Simulation summary

formula	symmetry	functional	formation energy from the elements [eV atom⁻¹]
Cd8Hg2MgRhS12	P1	r2SCAN+rVV10	-0.7